{"compound": "Ce8Pt2ZrO20", "space_group": "Cmmm, orthorhombic", "method": "r2SCAN", "ΔE_f [eV/atom]": -3.3}
{"compound": "ordered Cs0.5K1.5SnCl4", "space_group": "P1, triclinic", "method": "r²SCAN+rVV10", "ΔE_f [eV/atom]": -1.9}
{"compound": "TaSiAs", "space_group": "P4/nmm, tetragonal", "method": "r2SCAN", "ΔE_f [eV/atom]": -0.5}
{"compound": "Ba3B2Te6", "space_group": "R-3c, rhombohedral", "method": "HSE06", "ΔE_f [eV/atom]": -0.9}
{"compound": "Rb2In3Re5O20", "space_group": "I-4, tetragonal", "method": "r2SCAN", "ΔE_f [eV/atom]": -1.8}
{"compound": "K2SbOF5", "space_group": "C2/m, monoclinic", "method": "r²SCAN+rVV10", "ΔE_f [eV/atom]": -2.7}
{"compound": "Co5Rh6Ge", "space_group": "P-3m1, trigonal", "method": "r2SCAN", "ΔE_f [eV/atom]": 0.0}
{"compound": "Ni6CuGe", "space_group": "Fm-3m, cubic", "method": "r2SCAN", "ΔE_f [eV/atom]": -0.1}
{"compound": "TaAlB4", "space_group": "Immm, orthorhombic", "method": "r2SCAN", "ΔE_f [eV/atom]": -0.4}
{"compound": "Ta3Be2Si", "space_group": "Fddd", "method": "r2SCAN", "ΔE_f [eV/atom]": -0.5}
{"compound": "Hf2Zr6C7", "space_group": "P4_332, cubic", "method": "r2SCAN", "ΔE_f [eV/atom]": -1.0}
{"compound": "TiCoRu2Al2", "space_group": "P-3m1", "method": "r2SCAN", "ΔE_f [eV/atom]": -0.7}
{"compound": "ordered In0.5Ga0.5O", "space_group": "R32, rhombohedral", "method": "r2SCAN", "ΔE_f [eV/atom]": -1.5}
{"compound": "C15 NbCo2", "space_group": "Fd-3m, cubic", "method": "r2SCAN", "ΔE_f [eV/atom]": -0.1, "measured": "formation enthalpy -13.7 kcal/mol (298 K)"}
{"compound": "KSi18As6", "space_group": "P-31m", "method": "r2SCAN", "ΔE_f [eV/atom]": -0.1}
{"compound": "CsFeTe2", "space_group": "I4/mcm", "method": "r²SCAN+rVV10", "ΔE_f [eV/atom]": -0.6}
{"compound": "ordered GeSe0.5S0.5", "space_group": "P-6, hexagonal", "method": "HSE06", "ΔE_f [eV/atom]": -0.2}
{"compound": "Ti7Al3B20", "space_group": "P6/mmm, hexagonal", "method": "r2SCAN", "ΔE_f [eV/atom]": -0.8}
{"compound": "Mn40Fe15Be", "space_group": "P1, triclinic", "method": "r2SCAN", "ΔE_f [eV/atom]": 0.1}
{"compound": "Co4Al2CAs", "space_group": "P4mm", "method": "r2SCAN", "ΔE_f [eV/atom]": 0.0}
{"compound": "NiTc2O8", "space_group": "P-3", "method": "r²SCAN+U", "ΔE_f [eV/atom]": -1.6}
{"compound": "Ni2SbTe", "space_group": "P-6m2", "method": "PBEsol", "ΔE_f [eV/atom]": -0.3}
{"compound": "SnAs3", "space_group": "R-3m, rhombohedral", "method": "r²SCAN+rVV10", "ΔE_f [eV/atom]": 0.0}
{"compound": "TmNb3MoS8", "space_group": "P63/mmc", "method": "r2SCAN", "ΔE_f [eV/atom]": -1.5}
{"compound": "K2Sn3O7", "space_group": "P-1, triclinic", "method": "r²SCAN+rVV10", "ΔE_f [eV/atom]": -1.9}
{"compound": "RbLaO(CO3)", "space_group": "P-6m2", "method": "r2SCAN", "ΔE_f [eV/atom]": -2.5}
{"compound": "Sc5Ta2N8", "space_group": "C2/m", "method": "r2SCAN", "ΔE_f [eV/atom]": -1.9}
{"compound": "IrSiAs", "space_group": "Pmn2_1, orthorhombic", "method": "r2SCAN", "ΔE_f [eV/atom]": -0.5}
{"compound": "Sc5AgHg2", "space_group": "I4/mcm, tetragonal", "method": "r2SCAN", "ΔE_f [eV/atom]": -0.3}
{"compound": "Pb4LuNb3O13", "space_group": "P1, triclinic", "method": "r2SCAN", "ΔE_f [eV/atom]": -2.5}
{"compound": "Pd7Al8", "space_group": "Pm-3m, cubic", "method": "r2SCAN", "ΔE_f [eV/atom]": -0.8}
{"compound": "NbIr", "space_group": "Pmma", "method": "r2SCAN", "ΔE_f [eV/atom]": -0.6}